DFT results

derived from harmonic phonons (r²SCAN+U, with PBE+U's Born charges) gives Ni3CoO4 [R-3m, no. 166] a harmonic heat capacity per volume at 298 K by r2SCAN+U of 3.63 MJ/(m³·K).
r²SCAN+rVV10 predicts that dipotassium triselenide [Immm, no. 71] has an energy of formation of -0.91 eV per atom.